Calculated properties

PET-OMat-S (machine-learned potential) gives W2Nb2Se3Te5 (space group P3m1, trigonal) (remark: doubtful: it includes the strain energy of another functional's geometry) a ΔHf of -0.40 eV/atom.
DFT (r2SCAN) predicts that cobalt monosilicide (space group P6_3/mmc, hexagonal) (started as NiAs type) has a ΔHf of -0.23 eV/atom. In experiments on CoSi (P213), the formation enthalpy is -100 kJ/mol, or -0.52 eV/atom (298 K).
DFT (PBEsol) predicts that Sm2ZnVO6 (space group P4/mmm) has a ΔHf of -2.58 eV/atom.
PET-MAD-S 1.6 (machine-learned potential) predicts that CdMg4S5 (space group R3m, rhombohedral) has a ΔHf of -1.51 eV/atom.